compound  symmetry  functional  CIELAB lightness  CIE a*  b*  C* (CIELAB color)
Ta2Ru5Ge  Pbam, no. 55  r2SCAN meta-GGA  78  0.00  -4  4